Computed values

When Cu2CoSnSe4 (C2) is calculated with DFT (LDA), the magnetic moment is 0.00 μB/atom.

When Heusler Co2MnGa (No. 225) is calculated with DFT-PBE, the magnetic moment is 1.03 μB/atom. As measured, it has a saturation moment per atom of 1.01 μB (L21, spontaneous magnetisation at 4.2 or 5 K).